Calculated properties

Calculations on the band of the O-H stretch of hydrogen-bonded OH bonded to Si (one mode per cell) at the reacting site before the step O-H* + Si(nPr)(OMe)3 → O-Si(nPr)(OMe)2* + MeOH on amorphous SiO2 slab bearing 4.1 OH per square nanometer of surface (simulation cell of 1.5 nm²) with r²SCAN+rVV10 (remark: not checked against measurements; one small patch, and a learned potential made the glass) yield an IR band intensity per simulation cell (electric field along the surface normal) of 12 km/mol.
Calculations on the band of the antisymmetric C-H stretch of CH3 bonded to Si (2 modes per cell) at the reacting site after the step SiH3CH3(g) → SiH2CH3* + H* (at an adatom and the nearest rest atom (bare Si and bare Si)) on clean Si(111)-2×2 with adatoms (simulation cell of 1.5 nm²) with rev-vdW-DF2 (remark: not checked against measurements; the product may have lower forms) yield an IR band intensity per simulation cell (electric field along the surface normal) of 1.8 km/mol.